Simulation summary

TaSc$_{2}$Li$_{5}$O$_{8}$ (C2) was studied in r²SCAN, where its high-frequency dielectric constant ε$_{∞}$ (r2SCAN) equals 3.88.
AuKTe (Pmma) (temperature: 600, doping: 20) was studied in a constant relaxation time in r2SCAN with spin-orbit coupling, where its Seebeck coefficient at 600 K and an electron concentration of 10²⁰ cm⁻³ in the constant relaxation time approximation equals -138 uV/K and its constant-relaxation-time thermoelectric power for 10²⁰ holes/cm³ at 600 K equals 234 uV/K.
Within r²SCAN, NaTi3N4 (R-3m) is found to have a ΔH$_{f}$ of -1.57 eV atom⁻¹.
Within anisotropic Eliashberg theory in PBEsol, IrRhSr (Imma) is found to have a superconducting transition temperature from anisotropic Eliashberg theory of 13.2 K.
cubic CaTlF$_{3}$ was studied in r²SCAN, where its theoretical minimum direct band gap equals 4.94 eV.
YRbI$_{3}$ (P6$_{3}$22) was studied in r2SCAN+rVV10, where its energy width ΔE of the transparent range above the lowest plasmon resonance equals 3.21 eV, its bandwidth of hyperbolic dispersion equals 1.13 eV, its chroma in the L*a*b* color space equals 4, its lightness in CIE L*a*b* colour space equals 33, its CIELAB red–green component equals 2 and its CIELAB yellow-blue coordinate b* equals -3.
Zr$_{4}$AsSBr$_{4}$ (P-3m1) was studied in vdW-DF3-opt2, where its ΔH$_{f}$ equals -1.35 eV atom⁻¹.
HgCaLi (P-6m2) (wavelength: 633, thickness: 10) was studied in GGA-PBEsol, where its lowest of the three principal plasma energies equals 4.93 eV, its second-highest principal plasma energy divided by the highest equals 1, its energy width ΔE of the transparent range above the lowest plasmon resonance equals 0.00 eV, its power reflection coefficient at 633 nm equals 85 %, its −ε$_{1}$/ε$_{2}$ at 633 nm equals 2.94 and its lightness in CIE L*a*b* colour space equals 93.